Crystal	Space group	Theory	Remark	Result	experiment
Ba2AgO3	No. 71	r2SCAN+rVV10	-	largest atomic moment 0.13 μB; magnetisation 0.00 T; lead of parallel spins over the best other order -8 meV per magnetic atom	-
Zn8FeGa3O9N3	No. 1	r²SCAN	the magnetic order is undecided	largest atomic moment 3.25 μB; lead of parallel spins over the best other order -3 meV per magnetic atom	-
Ba4Ni3Cr(P2O7)4	P1	r2SCAN+U	the magnetic order is undecided	largest atomic moment 2.98 μB; magnetisation 0.12 T; lead of parallel spins over the best other order -2 meV per magnetic atom	-
Ba4RuO6	No. 139	r²SCAN	the magnetic order is undecided	largest atomic moment 1.10 μB; magnetisation 0.12 T; size of the spin polarisation at Fermi level 91 %; lead of parallel spins over the best other order 0.0 meV per magnetic atom	-
Fe2MnGa	P4/nmm	r²SCAN	-	largest atomic moment 3.32 μB; magnetisation 1.90 T; size of the spin polarisation at Fermi level 50 %; lead of parallel spins over the best other order 7 meV per magnetic atom	-
Na15W4O20	P-1	r2SCAN+U	the magnetic order is undecided	largest atomic moment 0.66 μB; magnetisation 0.02 T; lead of parallel spins over the best other order 0.0 meV per magnetic atom	-
CuAl3O6	No. 8	r²SCAN	-	largest atomic moment 1.06 μB; magnetisation 0.00 T; lead of parallel spins over the best other order -4 meV per magnetic atom	-
WMn4Ni8Hg8	No. 83	r²SCAN	the magnetic order is undecided	largest atomic moment 3.43 μB; magnetisation 0.53 T; size of the spin polarisation at Fermi level 17 %; lead of parallel spins over the best other order 3 meV per magnetic atom	-
LaCuO3	No. 204	r²SCAN	-	largest atomic moment 0.69 μB; magnetisation 0.00 T; lead of parallel spins over the best other order -62 meV per magnetic atom	-
Mn3AlI7	No. 148	r2SCAN+U+rVV10	-	largest atomic moment 4.62 μB; magnetisation 0.00 T; lead of parallel spins over the best other order -1 meV per magnetic atom	-
CoTa2F12·2H2O	No. 2	r2SCAN+rVV10	the magnetic order is undecided	largest atomic moment 2.60 μB; magnetisation 0.15 T; lead of parallel spins over the best other order 0.0 meV per magnetic atom	-
Sr3Ir2O9	No. 167	r²SCAN	-	largest atomic moment 0.93 μB; magnetisation 0.00 T; lead of parallel spins over the best other order -92 meV per magnetic atom	-
Nb3Pb2N	No. 139	r²SCAN	the magnetic order is undecided	largest atomic moment 0.17 μB; magnetisation 0.06 T; size of the spin polarisation at Fermi level 24 %	-
Sc6TaTe7I7	R32	optB86b-vdW	the magnetic order is undecided	largest atomic moment 0.85 μB; magnetisation 0.03 T; size of the spin polarisation at Fermi level 99 %	-
V3Co4Be7Si	No. 225	r²SCAN	the magnetic order is undecided	largest atomic moment 0.08 μB; magnetisation 0.04 T; size of the spin polarisation at Fermi level 33 %; lead of parallel spins over the best other order 1 meV per magnetic atom	-
Sc10RuRhPd6CuHg	No. 129	r²SCAN	-	largest atomic moment 0.41 μB; magnetisation 0.02 T; size of the spin polarisation at Fermi level 2 %; lead of parallel spins over the best other order 8 meV per magnetic atom	-
Ba3PdV4(PO4)8	C2	r2SCAN+U	the magnetic order is undecided	largest atomic moment 1.25 μB; magnetisation 0.04 T; lead of parallel spins over the best other order -11 meV per magnetic atom	-
α-MnAs	P63/mmc	r²SCAN	-	largest atomic moment 3.73 μB; magnetisation 1.23 T; size of the spin polarisation at Fermi level 8 %; lead of parallel spins over the best other order 74 meV per magnetic atom	ordered moment = 3.5 μB (NiAs type, powder, for Mn, 130 K, magnetic form factor extrapolated to zero scattering vector, neutron diffraction), saturation magnetisation = 0.842 T (hexagonal)
Ti2VO6	No. 136	r2SCAN+U+rVV10	-	largest atomic moment 0.80 μB; magnetisation 0.00 T; lead of parallel spins over the best other order -2 meV per magnetic atom	-
Mn2FeAl	No. 44	r²SCAN	-	largest atomic moment 3.22 μB; magnetisation 0.00 T; size of the spin polarisation at Fermi level 0.00 %; lead of parallel spins over the best other order -63 meV per magnetic atom	-
CsZr6C4Bi3	No. 166	r²SCAN	the magnetic order is undecided	largest atomic moment 0.08 μB; magnetisation 0.04 T; size of the spin polarisation at Fermi level 2 %	-
Pd5Pt4Bi	No. 139	r²SCAN	the magnetic order is undecided	largest atomic moment 0.42 μB; magnetisation 0.09 T; size of the spin polarisation at Fermi level 7 %; lead of parallel spins over the best other order 0.0 meV per magnetic atom	-
Sr7Ag24BeF48	Cm	r²SCAN	the magnetic order is undecided	largest atomic moment 0.48 μB; magnetisation 0.07 T; size of the spin polarisation at Fermi level 100 %; lead of parallel spins over the best other order 1 meV per magnetic atom	-
Ti3VPt4Si4	No. 215	r²SCAN	-	largest atomic moment 1.34 μB; magnetisation 0.06 T; size of the spin polarisation at Fermi level 100 %; lead of parallel spins over the best other order 51 meV per magnetic atom	-
Ni2FeTl	P4/nmm	r²SCAN	the magnetic order is undecided	largest atomic moment 2.93 μB; magnetisation 0.72 T; size of the spin polarisation at Fermi level 40 %; lead of parallel spins over the best other order 1 meV per magnetic atom	-
WCo5	No. 194	r²SCAN	-	largest atomic moment 2.09 μB; magnetisation 0.91 T; size of the spin polarisation at Fermi level 53 %; lead of parallel spins over the best other order 4 meV per magnetic atom	-
Ta2Co3Si	No. 166	r²SCAN	the magnetic order is undecided	largest atomic moment 0.25 μB; magnetisation 0.18 T; size of the spin polarisation at Fermi level 16 %	-
V3(BO3)2	No. 58	r2SCAN+U	-	largest atomic moment 2.25 μB; magnetisation 0.00 T; lead of parallel spins over the best other order -78 meV per magnetic atom	-
Li4Fe3Cr3V2O16	P-1	r2SCAN+U	-	largest atomic moment 3.92 μB; magnetisation 0.00 T; lead of parallel spins over the best other order -49 meV per magnetic atom	-
Mg2Ni3Pt	No. 194	r²SCAN	the magnetic order is undecided	largest atomic moment 0.28 μB; magnetisation 0.11 T; size of the spin polarisation at Fermi level 34 %; lead of parallel spins over the best other order 4 meV per magnetic atom	-
Ca2GdTaO6	No. 4	r²SCAN	-	largest atomic moment 6.86 μB; magnetisation 0.00 T; lead of parallel spins over the best other order -1 meV per magnetic atom	-
W4Co15	No. 176	r²SCAN	-	largest atomic moment 1.66 μB; magnetisation 0.59 T; size of the spin polarisation at Fermi level 33 %	-